At the r²SCAN level, carbon (Fd-3m) (tensile loading in the [111] direction, uniaxial stress state) shows a strain energy (at 1% tensile strain) of 2.1 meV/atom, a strain energy (at 2.5% tensile strain) of 12.6 meV/atom, a strain energy (at 5% tensile strain) of 47.8 meV/atom, a strain energy (at 7.5% tensile strain) of 100.9 meV/atom, a strain energy (at 10% tensile strain) of 166.9 meV/atom and a strain energy (at 12.5% tensile strain) of 240.2 meV/atom.
According to r2SCAN ΔSCF on r2SCAN+rVV10 geometries, a C atom (bonded to 3 H and Zn) of intact adsorbed ZnMe2 on bare amorphous InGaZnO4 substrate (coverage = 0.86/nm2) (remark: not checked against measurements; one small patch, and a learned potential made the glass; at best metastable, as a reacted form is lower) has a core-level C 1s binding-energy shift (relative to C bonded to 3 H and Zn in gaseous ZnMe2) of -0.44 eV, an initial-state part of the C 1s shift (relative to C bonded to 3 H and Zn in gaseous ZnMe2) of 0.73 eV and a final-state (screening) part of the C 1s shift (relative to C bonded to 3 H and Zn in gaseous ZnMe2) of -1.17 eV.
According to r2SCAN-D4//ωB97X-D3(BJ), the gas-phase dissociative ionization e⁻ + SiH3(SMe) → SiH2(SMe)⁺ + H + 2 e⁻ (remark: not checked against measurements) has a thermochemical threshold energy at 0 K of 10.67 eV.
At the r2SCAN+rVV10 level, a surface Cu atom (bonded to 9 Cu, and to Br of the adsorbate; level with the adsorbate-free surface's top heavy atom; one of 4 alike) beside reacted BBr3 (split into BBr2 (on Cu) and Br (on Cu)) on pristine Cu(111) (coverage = 1.14/nm2) (remark: other products may be lower) shows a shortest bond length Cu-Cu of 2.50 Å, a longest bond length Cu-Cu of 2.58 Å and a bond length Cu-Br (to the adsorbate) of 2.54 Å.
At the HISS level, O on N's site in BN (F-43m) (net spin 1 μB at charge 0 and 0 μB at charge -1) (remark: one charge is never the lowest (negative U); such values missed their lab check) shows a vertical photoionization energy (electron release from charge -1) of 2.95 eV and a vertical emission energy if radiative (hole capture at charge -1) of 3.70 eV.
According to r2SCAN + a Boltzmann size-effect model, Mo2CoB2 (Immm) (single-crystalline, (101) top surface, I ∥ [11-1], specularity parameter p = 0 at all surfaces) (remark: not checked against measurements; its bulk resistivity comes from a calculation that missed its lab check) has a square-wire resistivity at 295 K (5 nm wide) of 47.7 μΩ cm, a square-wire resistivity at 295 K (10 nm wide) of 35.1 μΩ cm and a square-wire resistivity at 295 K (20 nm wide) of 28.9 μΩ cm.
At the r2SCAN ΔSCF level, H_i in cubic boron monoarsenide (charge -1, atom: B with 1 H at 1.20 Å and 3 As at 2.02 Å, 1.2 Å from the defect) (remark: such values missed their lab check, which had only other elements) shows a core-level B 1s binding-energy shift (relative to the perfect crystal) of -1.30 eV, an initial-state part of the B 1s shift (relative to the perfect crystal) of -1.42 eV and a final-state (screening) part of the B 1s shift (relative to the perfect crystal) of 0.12 eV.
According to scalar-relativistic PBE0, the C–Fe pair (neutral atoms, isolated) (lowest-energy state found, zero impact parameter, as a function of c.m. collision energy) (remark: not checked against measurements) has a distance of closest approach (at 1 eV) of 1.190 Å, a distance of closest approach (at 3 eV) of 1.139 Å, a distance of closest approach (at 10 eV) of 1.028 Å, a distance of closest approach (at 30 eV) of 0.877 Å, a distance of closest approach (at 100 eV) of 0.691 Å and a distance of closest approach (at 300 eV) of 0.520 Å.
According to r2SCAN+rVV10, the band of the O-H stretch of hydrogen-bonded OH bonded to three Al (one mode per cell) on a-Al2O3 with 7.2 surface OH sites per nm² (simulation cell of 1.1 nm²) (remark: such values missed their lab check in r2SCAN+rVV10; one small patch, and a learned potential made the glass) has a harmonic wavenumber of 2169 cm-1 and a harmonic wavenumber with D in place of H of 1595 cm-1.
At the rev-vdW-DF2 level, tetragonal zinc diphosphide shows a shortest P-P distance of 2.187 Å and a shortest P-Zn distance of 2.356 Å.
According to r2SCAN-D4/SMD//B3LYP-D4 with no outer waters, the aqueous conversion of [Ge(C4H4O6)(OH)2(H2O)] (trigonal bipyramidal, singlet, ligand bound by 1 alcohol O and 1 carboxyl O, protonated at alcohol O and carboxyl O) to [Ge(C4H4O6)(OH)2] (tetrahedral, singlet, ligand bound by 1 alcohol O and 1 carboxyl O, protonated at alcohol O and carboxyl O) (balanced by liquid water; ligand, in any protonation state: L-tartrate) (remark: not checked against measurements) has a standard Gibbs energy change at 25 °C of 18.8 kJ/mol.
At the scalar-relativistic CCSD(T) level, the Co–Pt pair (neutral atoms, isolated) (lowest-energy state found, zero impact parameter, as a function of c.m. collision energy) (remark: not checked against measurements; lacks spin-orbit coupling, which matters here; less sure, as one determinant describes the pair poorly) shows a distance of closest approach (at 1 eV) of 1.763 Å, a distance of closest approach (at 3 eV) of 1.682 Å and a distance of closest approach (at 10 eV) of 1.527 Å.